At the rev-vdW-DF2//r²SCAN+rVV10 level, the reaction MoF6 → MoF5* + F* on bare a-HfO2 (supercell area of 1.19 nm²) (remark: not checked against measurements; one patch of a glass that a learned potential made) shows an adsorbed-product state energy with respect to the isolated reactants (with annealing of the surface) of -3.02 eV.